crystal  functional  X-ray absorption cross section at the first maximum of the fluorine K edge from the Bethe–Salpeter equation [Mb]
cubic rubidium magnesium trifluoride  the Bethe-Salpeter equation for an X-ray absorption spectrum (on r2SCAN's bands)  2.01